When Hf4Ag3AuCu16 (space group P-43m) is calculated with GAM (remark: doubtful: it includes the strain energy of another functional's geometry), the alloy formation enthalpy from the F4̄3m parent compounds HfAuCu₄ and HfAgCu₄ is -0.363 meV atom⁻¹.